[transition-state theory on HSE06-D3(BJ)//r2SCAN+rVV10] amorphous HfO2 surface with an OH density of 6.7 nm⁻², reaction O-H* + Hf(NMe2)4 → O-Hf(NMe2)3* + HNMe2 (Hf(NMe2)4 = tetrakis(dimethylamido)hafnium) at a full inhibitor layer of benzotriazole (bound by benzotriazole + OH* → C6H4N3* + H2O; 4.2 per nm²), less one molecule per cell,, 1.19 nm² cell, gas at 10 Pa (remark: not checked against measurements; a lower path may exist; a surface atom is drawn up, over an unknown barrier; an unconfirmed saddle; one patch of a glass that a learned potential made; with estimated vibrations): log10 k_fwd (k_fwd in s⁻¹, adsorbed reactant) at 250 °C = -14.8
[transition-state theory on rev-vdW-DF2//r2SCAN+rVV10] bare Mo(110), reaction Mo(CO)6 → Mo(CO)5* + CO* at a full inhibitor layer of octylphosphonic acid (bound by OctPO3H2 → PC8H18O3* + ½ H2; 5.9 per nm²), 1.54 nm² cell, gas at 10 Pa (remark: not checked against measurements; from a constrained structure, not a true saddle; the inhibitors move aside, over an unknown barrier; with estimated vibrations): log10 k_fwd (k_fwd in s⁻¹, adsorbed reactant) at 250 °C = -125.7
[transition-state theory on optB88-vdW//r2SCAN+rVV10] clean (110) surface of tungsten, reaction Hf(NMe2)4 → Hf(NMe2)3* + NMe2* (Hf(NMe2)4 = tetrakis(dimethylamido)hafnium) at a full inhibitor layer of 1-hexene (bound by BuCHCH2 → C6H11* + ½ H2; 3.4 per nm²), less one molecule per cell,, 1.48 nm² cell, gas at 10 Pa (remark: not checked against measurements; with estimated vibrations): log10 k_fwd (k_fwd in s⁻¹, adsorbed reactant) at 250 °C = -9.9
[transition-state theory on optB88-vdW//r2SCAN+rVV10] bare Cu(111), reaction AlCl3 → AlCl2* + Cl* at a full inhibitor layer of aniline (bound by aniline → C6H6N* + ½ H2; 5.4 per nm²), less one molecule per cell,, 1.48 nm² cell, gas at 10 Pa (remark: not checked against measurements; from a constrained structure, not a true saddle; the top may be a constrained point on the way into the layer; with estimated vibrations): log10 k_fwd (k_fwd in s⁻¹, adsorbed reactant) at 250 °C = 4.8
[transition-state theory on rev-vdW-DF2//r2SCAN+rVV10] clean (0001) surface of cobalt, reaction Ru(EtCp)2 → Ru(EtCp)* + EtCp* (Ru(EtCp)2 = bis(ethylcyclopentadienyl)ruthenium) at a full inhibitor layer of bis(dimethylamino)dimethylsilane (bound by SiMe2(NMe2)2 → SiC6H17N2* + ½ H2; 0.7 per nm²), 1.47 nm² cell, gas at 10 Pa (remark: not checked against measurements; from a constrained structure, not a true saddle; the inhibitors move aside, over an unknown barrier; with estimated vibrations): log10 k_fwd (k_fwd in s⁻¹, adsorbed reactant) at 250 °C = 10.4
[transition-state theory on optB88-vdW//r2SCAN+rVV10] amorphous Al2O3 surface with an OH density of 7.2 nm⁻², reaction MoCl5 → MoCl4* + Cl* at a full inhibitor layer of octylphosphonic acid (bound by OctPO3H2 → OctPO3H2*; 4.5 per nm²), 1.11 nm² cell, gas at 10 Pa (remark: not checked against measurements; from a constrained structure, not a true saddle; one patch of a glass that a learned potential made; the reference layer relaxed to a lower form; the slab has a lower form; with estimated vibrations): log10 k_fwd (k_fwd in s⁻¹, adsorbed reactant) at 400 °C = -26.7
[transition-state theory on rev-vdW-DF2//r2SCAN+rVV10] Cu2O(100) with 5.6 bridging OH per nm² (a model of copper's native oxide), reaction HfCl4 → HfCl4* (between the inhibitors) at a full inhibitor layer of 3-hexyne (bound by hexyne + H* → C6H11*; 2.8 per nm²), 1.43 nm² cell, gas at 10 Pa (remark: not checked against measurements; a lower path may exist; from a constrained structure, not a true saddle; the top may be a constrained point on the way into the layer; with estimated vibrations): log10 k_fwd (k_fwd in s⁻¹, adsorbed reactant) at 250 °C = 3.0
[transition-state theory on HSE06-D3(BJ)//r2SCAN+rVV10] hydroxylated wurtzite ZnO(0001) (5.6 bridging OH/nm²), reaction HfCl4 → HfCl3* + Cl* at a full inhibitor layer of (dimethylamino)trimethylsilane (bound by SiMe3(NMe2) + H* → SiC3H9* + C2H7N; 2.8 per nm²), less one molecule per cell,, 1.44 nm² cell, gas at 10 Pa (remark: not checked against measurements; the polar slab has an unscreened field; with estimated vibrations): log10 k_fwd (k_fwd in s⁻¹, adsorbed reactant) at 250 °C = 7.1
[transition-state theory on optB88-vdW//r2SCAN+rVV10] dried amorphous SiO2, with strained, exposed Si and 1.4 free OH per nm², reaction O-[C3H9Si]* + HfCl4 → O-HfCl3* + [C3H9Si]Cl at a full inhibitor layer of (dimethylamino)trimethylsilane (bound by SiMe3(NMe2) → SiC3H9* + C2H6N*; 0.7 per nm²), 1.45 nm² cell, gas at 10 Pa (remark: not checked against measurements; one patch of a glass that a learned potential made; the slab has a lower form; with estimated vibrations): log10 k_fwd (k_fwd in s⁻¹, adsorbed reactant) at 250 °C = -8.3
[transition-state theory on ωB97M-V//r2SCAN+rVV10] β-Si3N4(0001) surface with OH and NH densities of 6.0 and 6.0 nm⁻², respectively, reaction N-H* + Ru(C6H6)(chd) → N-Ru(chd)(C6H6·H)* (Ru(C6H6)(chd) = (benzene)(1,3-cyclohexadiene)ruthenium), 1.50 nm² cell, gas at 10 Pa (remark: r2SCAN+rVV10 missed its lab check on sticking probabilities; a lower path may exist; a structure isn't fully relaxed; other bonds change too; the saddle may be that of another motion; the slab has a lower form; with estimated vibrations): log10 k_fwd (k_fwd in s⁻¹, adsorbed reactant) at 250 °C = -20.7
[transition-state theory on rev-vdW-DF2//r2SCAN+rVV10] bare TiN(100) slab, reaction LaCp3 → La(C5H5)2* + C5H5* (LaCp3 = tris(cyclopentadienyl)lanthanum) at a full inhibitor layer of aniline (bound by aniline → C6H6N* + ½ H2; 4.5 per nm²), 1.78 nm² cell, gas at 10 Pa (remark: not checked against measurements; a surface atom is drawn up, over an unknown barrier; from a constrained structure, not a true saddle; its electronic state is in doubt; with estimated vibrations): log10 k_fwd (k_fwd in s⁻¹, adsorbed reactant) at 250 °C = -63.8
[transition-state theory on HSE06-D3(BJ)//r2SCAN+rVV10] wz-CoO(0001) with 5.7 bridging OH nm⁻², as a model of the native oxide on cobalt, reaction [C4H9O3P]* + HfCl4 → Cl* + [C4H9O3P]HfCl3* at a full inhibitor layer of butylphosphonic acid (bound by BuPO3H2 → PC4H10O3* + H*; 2.8 per nm²), less one molecule per cell,, 1.40 nm² cell, gas at 10 Pa (remark: not checked against measurements; from a constrained structure, not a true saddle; with estimated vibrations): log10 k_fwd (k_fwd in s⁻¹, adsorbed reactant) at 250 °C = 3.7
[transition-state theory on HSE06-D3(BJ)//r2SCAN+rVV10] (2×1)-reconstructed Si0.5Ge0.5(100) with each dimer atom capped by one H, reaction RuCp2 → Ru(C5H5)* + C5H5* (RuCp2 = bis(cyclopentadienyl)ruthenium), 1.22 nm² cell, gas at 10 Pa (remark: r2SCAN+rVV10 missed its lab check on sticking probabilities; a lower path may exist; one random arrangement of the alloy; other bonds change too; the saddle covers only part of the step; with estimated vibrations): log10 k_fwd (k_fwd in s⁻¹, adsorbed reactant) at 250 °C = -16.2
[transition-state theory on rev-vdW-DF2//r2SCAN+rVV10] OH/H-terminated Si(100)-(2×1) (one of each per dimer, all OH on the same side of the dimer row), reaction Si-H* + Hf(NEtMe)4 → Si-Hf(NEtMe)3* + HNEtMe (Hf(NEtMe)4 = tetrakis(ethylmethylamido)hafnium), 1.18 nm² cell, gas at 10 Pa (remark: this method missed its lab check on sticking probabilities; crowded by its periodic images; with estimated vibrations): log10 k_fwd (k_fwd in s⁻¹, adsorbed reactant) at 250 °C = 3.7
[transition-state theory on optB88-vdW//r2SCAN+rVV10] a-MoO3 with 4.1 OH/nm² (Mo native oxide model), reaction [C2H3O2]* + MoCl5 → Cl* + [C2H3O2]MoCl4* at a full inhibitor layer of acetic acid (bound by AcOH + OH* → C2H3O2* + H2O; 4.1 per nm²), less one molecule per cell,, 1.46 nm² cell, gas at 10 Pa (remark: not checked against measurements; an unconfirmed saddle; one patch of a glass that a learned potential made; the reference layer relaxed to a lower form; with estimated vibrations): log10 k_fwd (k_fwd in s⁻¹, adsorbed reactant) at 400 °C = 2.7
[transition-state theory on optB88-vdW//r2SCAN+rVV10] clean (111) surface of rhodium, reaction Hf(NMe2)4 → Hf(NMe2)3* + NMe2* (Hf(NMe2)4 = tetrakis(dimethylamido)hafnium) at a full inhibitor layer of aniline (bound by aniline → C6H6N* + ½ H2; 3.0 per nm²), 0.99 nm² cell, gas at 10 Pa (remark: not checked against measurements; an unconfirmed saddle; its electronic state is in doubt; r2SCAN+rVV10's magnetism here may be an artefact; the inhibitors move aside, over an unknown barrier; with estimated vibrations): log10 k_fwd (k_fwd in s⁻¹, adsorbed reactant) at 250 °C = -6.0